- CF adsorbed on TiN(111), with a full layer of NH in the places of the next N, coverage 1.08 per nm², intact: rev-vdW-DF2 (remark: an idealized termination; at best metastable, as a reacted form is lower in r2SCAN+rVV10; a bond of the surface opens) shortest bond from adsorbate C to surface Ti 2.13 angstrom
- β-Si3N4(0001) with surface densities of 6.0 nm⁻² for NH2 and 6.0 nm⁻² for NH, band of the Si-N stretch of NH2 bonded to Si (mixed with the motion of the slab's own bonds; 3 modes per cell) at the reacting site before the step N-H* + Hf(NEtMe)4 → N-Hf(NEtMe)3* + HNEtMe, 1.5 nm² per periodic cell: GGA-PBEsol average length of the stretching bonds 1.732 angstrom
- gas-phase reaction Ta(O)Et3 → Ta(O)HEt2 + C2H4: ωB97M-V imaginary frequency of the transition state (absolute value) 82 cm⁻¹, r‡(C···H), breaking 1.998 angstrom, r‡(Ta···C), breaking 2.486 angstrom, forming Ta-H bond length in the transition state 1.788 angstrom
- β-Ga2O3 (C2/m), Co dopant on a Ga site (Co_Ga), charge +1, spin 1/2, on the Ga site with 6 O at a mean 2.00 Å, about Cs symmetry, nucleus: O with 1 Co at 1.84 Å and 2 Ga at 1.88 Å, 1.84 Å from the atom with the most spin: r2SCAN on HSE06 geometries ¹⁷O CQ 5.37 MHz, atomic spin population (Voronoi partitioning) 0.116 electrons
- substitutional F at the O site in a-InGaZnO with In:Ga:Zn = 3:2:1, O site originally coordinated by Ga (1.97 Å) and three In (2.12, 2.19 and 2.22 Å): HSE (remark: a learned potential made the glass; not checked against measurements; one site in one model) reaction energy Er for occupying the vacant O site from ½F2 (charge state going from 0 to +1, electron chemical potential at the CBM, negative if downhill) -4.78 eV, reaction energy Er for occupying the vacant O site from ½F2 (charge state going from +2 to +1, electron chemical potential at the CBM, negative if downhill) -4.63 eV
- CH3CC on Si-terminated hexagonal MoSi2(10-11): optB88-vdW//rev-vdW-DF2 (remark: the same calculation in rev-vdW-DF2 missed its lab check) formation energy w.r.t. CH4(g) + H2(g) 2.87 eV
- interstitial H in amorphous In-Ga oxide (In:Ga = 1:5), charge -1, with H bonded to Ga at 1.57 Å, and 2.43 Å from the nearest O: r²SCAN (remark: a learned potential made the glass; this method's wavenumbers just missed their lab check) highest harmonic vibrational frequency of H 1903 cm⁻¹, QTAIM charge of H -0.43 e
- gas-phase ion-pair formation e⁻ + Zn(iBu) → Zn⁺ + iBu⁻ + e⁻: B2GP-PLYP-D3(BJ)//ωB97X-D3(BJ) (remark: not checked against measurements) thermodynamic threshold (T = 0 K) 9.83 eV